{"compound": "Mg3V2O8", "space_group": "Cmce", "system": "Ag_Mg", "method": "r2SCAN, against HSE06's band edges", "defect donor level below the conduction band edge [eV]": 3.62, "acceptor charge transition level referenced to the VBM [eV]": 2.38, "deepest defect transition level, from the nearer of the VBM and CBM [eV]": 2.38, "defect PL peak position [eV]": 1.80, "classical capture barrier [eV]": 1.04}